Calculations on the aqueous equilibrium [Sn(OH)6]²⁻ + C2H2O4 ⇌ [Sn(C2O4)(OH)4]²⁻ + 2 H2O (ligand, in any protonation state: oxalate) with ωB97M-V/SMD//B3LYP-D4 with 12 explicit outer waters (remark: not checked against measurements, and ωB97M-V/SMD's mean absolute error on binding constants is 1.8 log units) yield a log K value for the reaction at 25 °C of 16.5 and a ΔrG° at 25 °C of -94.4 kJ mol⁻¹.
With LC-ωPBE-D3(BJ)/SMD//B3LYP-D4 with no outer waters, we obtain for the aqueous-phase complexation reaction Ti(OH)4(H2O)2 + C2H5NO2 ⇌ Ti(C2H4NO2)(OH)3(H2O) + 2 H2O (ligand, in any protonation state: glycinate) (remark: not checked against measurements, and ωB97M-V/SMD's mean absolute error on binding constants is 8.1 log units) a log K value for the reaction at 25 °C of 9.8.